formula; space group; system; theory; remark; result
MnFeAl12; Amm2; -; DFT (r2SCAN); -; "maximum local magnetic moment 1.01 μ_B; saturation magnetization 0.00 T; absolute spin polarisation at the Fermi level 0.00 %"
Sc5Te4Se4; P2/m; -; r2SCAN+rVV10; -; net magnetic moment μ 0.00 μB/atom
NaSn6Ge24MoTe32; P1; -; r2SCAN+rVV10; the magnetic order is undecided; net magnetic moment μ 0.05 μB/atom
Ba3Ti14N21; R3; -; DFT (r2SCAN); -; formation energy from the elements -1.60 eV per atom
LaYO3; C2; -; hybrid DFT (HSE06); -; mean atomic volume 16.5 Å³/atom
ScInHfSe4; P21/m; -; r2SCAN+rVV10; -; net magnetic moment μ 0.00 μB/atom
Cu3Ru4O12; Im-3; vacancy: Cu; two-component LDA, unrelaxed; -; copper vacancy positron lifetime 185 ps
KNa3Li2Sb2; R-3m; (0001) surface plane; r2SCAN+rVV10; may be polar; γ_surf 0.54 J m⁻²
BaY5O8; Pmn21; -; DFT (r2SCAN); the magnetic order is undecided; "maximum local magnetic moment 0.10 μ_B; saturation magnetization 0.06 T; absolute spin polarisation at the Fermi level 32 %"
Cu2CdSnSe3S; Cm; neutral vacant Cu site, under copper-rich conditions; DFT (r2SCAN); -; E_f 0.33 eV
Li2CdAl4Te8; C2; -; r2SCAN+rVV10; -; bulk modulus B 31 GPa
Ti15SiO32; P1; -; r2SCAN+U; -; "ρ 3.86 g cm⁻³; energy relative to the most stable decomposition products 22 meV/atom"
Y2HfSnW2O12; Pc; -; DFT (r2SCAN); -; formation energy from the elements -2.90 eV per atom
Ti2NbWC4; P63/mmc; -; DFT (r2SCAN); -; bulk modulus B 308 GPa
TlGeTa2Te2; P63/mmc; -; r2SCAN+rVV10; -; net magnetic moment μ 0.00 μB/atom
Sc3RhS6; R3; -; r2SCAN+rVV10; -; mean atomic volume 19.7 Å³/atom